First-principles data

Compound, Space group, Case, Method, Remark, Isotropic ¹⁹⁵Pt hyperfine coupling a [MHz]
β-silicon nitride, -, "Pt_i, charge +1, spin 1/2, about Ci symmetry, nucleus: Pt with 6 N at 2.40 to 2.67 Å, part of the defect and with the most spin", r2SCAN on HSE06 geometries, "transition-metal guests' couplings missed their lab check; much of the isotropic part may be the PAW potential's error; the orbital term is left out, and may be large; in a test radical the isotropic part was over 25% off the all-electron value", -2481
diamond cubic Si, Fd-3m, "Pt on Si's site, charge -1, spin 1/2, about C1 symmetry, nucleus: Pt with 4 Si at 2.31 to 2.34 Å, part of the defect and with the most spin", PBEsol on HSE06 geometries, "transition-metal guests' couplings missed their lab check; not the lowest state that a search found; the ground state is unsure; much of the isotropic part may be the PAW potential's error; the orbital term is left out, and may be large", -71.6